DLPNO-CCSD(T)/CBS//B3LYP-D4 plus ωB97M-V/SMD solvation predicts that aqueous Si-O scission with NH₂O⁻ as the etching species (Si(OH)F₂-OSiH₃ cluster for SiO₂) (3 further explicit waters, etchant at 1 mol/L, associative path) (remark: this method missed its lab check) has a relative free energy of the product complex (PC) at 25 °C, with the sum of the isolated reactants set to zero of -33.8 kJ/mol.
ωB97M-V//ωB97X-D3(BJ) gives the gas-phase dissociative electron attachment e⁻ + WF2Cl3 → WF2Cl2⁻ + Cl (remark: not checked against measurements) a thermochemical reaction threshold ΔE(0 K) of 0.66 eV.
transition-state theory on optB88-vdW//r2SCAN+rVV10 predicts that the reaction [C5H14NSi]* + Ta(NMe2)5 → NMe2* + [C5H14NSi]Ta(NMe2)4* (Ta(NMe2)5 = pentakis(dimethylamido)tantalum) at a full inhibitor layer of (dimethylamino)trimethylsilane (bound by SiMe3(NMe2) → SiC5H14N* + ½ H2; 2.0 per nm²) on clean W(110) (1.48 nm² cell, gas at 10 Pa) (remark: not checked against measurements; from a constrained structure, not a true saddle; the final products' energy is unknown; with estimated vibrations) has a log10 of net reaction events per site per second at 150 °C, disregarding competing reactions of -49.8, a log10 of net reaction events per site per second at 250 °C, disregarding competing reactions of -41.5 and a log10 of net reaction events per site per second at 350 °C, disregarding competing reactions of -35.8.
DFT-r2SCAN gives polar orthorhombic (Pca21) Hf₀.₅Zr₀.₅O₂ with Pb on 3.12% of the cation sites and compensating vacancies on 1.56% of the O sites (stress-free, one quasi-random Zr16Hf15PbO63 cell, uniform polarization reversal with the polar and spacer layers swapping roles) (remark: not checked against measurements; another path to the same state is lower) a switching barrier Eb of 73.6 meV per formula unit.
LDA on r2SCAN+rVV10 geometries predicts that Nb in place of Zr at the 180° domain wall on (010) in polar orthorhombic (Pca21) ZrO2 (with the tetragonal pattern reversed and the polar layers in register, which is locally Pbca, charge +1, defect at (0, 0, 0) of the non-polar parent's cell, one defect per 54 Å² of wall) (remark: not checked against measurements; uncorrected for its images' field, which can attract the wall) has a domain-wall binding energy of the defect (positive = bound) of -0.004 eV and an energy difference between the two domains (absolute value) of 0.001 eV.
B3LYP-D4/C-PCM gives the transition state in the aqueous cleavage of the Si-O bond of Si(CH3)3-OSiH3 (a cluster model of a low-k organosilicate) by water (helped by NH4⁺) (3 further explicit waters, etchant at 1 mol/L, direct path with no adduct; at this point: Si-O forms, Si-O breaks and H transfer) a Si–O distance to the leaving group of 2.265 angstrom, a magnitude of the unstable-mode frequency of 93 cm^-1, an incipient Si–O bond length of 1.880 angstrom and a ∠(incoming group···central atom–leaving group) of 176 degrees.
ωB97M-V/SMD//B3LYP-D4 with no outer waters predicts that [PtCl₂(H₂O)₂] in aqueous solution (square planar, singlet) has an E_HOMO of -9.255 eV, a LUMO energy level (E_LUMO, potentially a diffuse state) of 0.115 eV, a continuum solvation energy of -125.5 kJ/mol and a dipole moment μ of 12.67 D.
rev-vdW-DF2 gives the reaction Ta((CH3)3CN)(N(CH3)2)2* → Ta(N(CH3)2)2* + (CH3)3CN* on N-terminated ε-TaN(10-11) (remark: the saddle has no imaginary mode on a rigid slab) a stretched Ta-N bond length in the TS geometry (bond breaking) of 3.40 angstrom, a net atomic Bader charges summed over the adsorbate in the transition state of -0.37 e and a ZPE correction to the forward barrier of -0.01 eV.
HISS gives a Li interstitial next to a Si vacancy (Liᵢ–V_Si) in diamond cubic elemental silicon (net spin 2 μB at charge +1 and 3 μB at charge 0) (remark: the spin is unsure; such values missed their lab check) a Franck–Condon shift dFC in charge state +1, from the geometry of charge state 0 of 0.16 eV, a SHR in charge state +1, from the geometry of charge state 0 of 8.5, an effective mode energy in charge state +1, one-dimensional +1/0 configuration coordinate of 18 meV, a Franck–Condon shift dFC in charge state 0, from the geometry of charge state +1 of 0.17 eV, a SHR in charge state 0, from the geometry of charge state +1 of 7.5 and an effective mode energy in charge state 0, one-dimensional +1/0 configuration coordinate of 22 meV.
HSE06 ΔSCF on r2SCAN+rVV10 geometries predicts that an N atom (in C8H26N4Sn; bonded to H, 2 C and Sn; donating an H bond to O) of reacted Sn(NMe2)4 (turned into C8H26N4Sn (with H2 from the slab, on O)) on alpha-quartz SiO₂(0001) bearing 9.7 geminal silanol groups per square nanometer (coverage 0.70 per nm²) (remark: its lab check passed, but had no case like this; other products may be lower) has a BE(N 1s) relative to E_vac of the surface prior to adsorption (single-line experimental calibration) of 405.57 eV.
DD-r2SCAN gives a H interstitial next to a Li-on-Ga substitution (Hᵢ–Li_Ga) in wurtzite gallium(III) nitride (net spin 1 μB at charge 0 and 0 μB at charge -1) a mass-weighted displacement ΔQ between charge states 0 and -1 of 1.86 amu^½ Å and a largest atomic displacement between the 0 and -1 charge states of 0.15 angstrom.
ωB97M-V//ωB97X-D3(BJ) gives gaseous InEtCl (name: chloro(ethyl)indium) an In 5s contribution to the orbital occupied by the extra electron at the optimized anion geometry of 28 %, a C 2p contribution to the orbital occupied by the extra electron at the optimized anion geometry of 27 %, an In 5p contribution to the orbital occupied by the extra electron at the optimized anion geometry of 27 %, a Cl 3p contribution to the orbital occupied by the extra electron at the optimized anion geometry of 5 %, a H 1s contribution to the orbital occupied by the extra electron at the optimized anion geometry of 4 % and a share of the attached electron's orbital in the relaxed anion not accounted for by the isolated atoms' occupied shells of 5 %.